Calculated properties

compound; symmetry; theory; remark; ΔE_mix vs. P-62m CaHgP and P-62m CaHgAs [meV per atom]
Ca3Hg3AsP2; P-62m; r²SCAN; doubtful: it includes the strain energy of another functional's geometry; 1.860